Computed values

| crystal | space group | case | theory | remark | result | experiment |
|---|---|---|---|---|---|---|
| TiTaN2 | P-3m1 | - | AM05 | - | mean atomic volume 10.1 Å³/atom | - |
| rock-salt lead sulfide | - | biaxially strained by +3.6% in the (001) plane, cell otherwise fixed | LDA | - | energy relative to the unstrained structure 30.11 meV atom⁻¹; mean in-plane normal stress in the tension-positive convention 5.046 GPa | - |
| YRh3Al | Pm-3m | - | PET-OMAD-S (machine-learned potential) | - | mean atomic volume 17.6 Å³/atom | - |
| B2 TiRu | Pm-3m | +1% biaxial strain in the (110) plane | PBEsol | without LO-TO splitting | highest phonon wavenumber at q = 0 (without LO–TO splitting) 228 1/cm | - |
| CaZn5 | P6/mmm | - | PBEsol | - | bulk resistivity at room temperature 12.0 μΩ·cm | - |
| Ga2InP3 | P3m1 | - | r²SCAN | - | harmonic average of the effective mass of holes over crystal directions 0.229 m₀ | - |
| half-Heusler lithium zinc phosphide | - | -1% uniaxial deformation along [001] | rev-vdW-DF2 | - | energy relative to the unstrained structure 0.567 meV atom⁻¹; uniaxial stress (tension positive) -1.106 GPa | - |
| zinc-blende CdS | F-43m | - | PBEsol | - | theoretical band gap 1.01 eV | band gap 2.4 eV (zincblende, 300 K, direct) |